Computed values

fluorinated α-Al₂O₃(0001) with 15.3 F/nm², ligand transfer F* + Al(CH3)3 → CH3* + AlF(CH3)2, which hands CH3 to a top Al atom (originally bonded to 3 O and 3 F; already with 2 CH3 in place of as many F), 1.37 nm² cell; HSE06-D3(BJ)//r²SCAN+rVV10 (remark: r2SCAN+rVV10 missed its lab check on barriers; a lower path may exist; a surface atom is also pulled from its site; other bonds change too; the saddle may be that of another motion); reaction barrier with respect to the adsorbed reactant: 1.37 eV; ΔETS (relative to the separated reactants): 0.81 eV; reverse activation barrier relative to an intermediate: 0.74 eV; overall activation energy with desorption included, taken as the largest climb from any state to a later one: 2.18 eV
B3-type GaN with cation-site occupancies of 4.17% Be and 4.17% Ti, stress-free, one quasi-random Ga44Be2Ti2N48 cell; r²SCAN+rVV10 (remark: not checked against measurements); a-axis length: 4.475 Å